Simulation summary

lithium oxide in Pnma, +1.5% (100) biaxial strain; GGA-PBEsol; directional harmonic mean hole mass ⟨1/m_h*⟩⁻¹: 1.501 m_0; strain-induced change in total energy: 1.265 meV atom⁻¹; half-trace of the in-plane stress tensor (compression negative): 2.379 GPa
TaBaNO2 in P4/mmm; GGA-PBEsol (remark: doubtful: the gap is so narrow that the bands may be inverted); directional harmonic mean hole mass ⟨1/m_h*⟩⁻¹: 0.260 m_0